Computed values

Crystal, Space group, Theory, Result
Cs3AuTe, No. 194, PBEsol, electron effective mass 0.58 m0
ordered Sn0.2Ge0.1Si0.7, No. 8, GLLB-SC, mh* (harmonic average over directions) 0.176 m0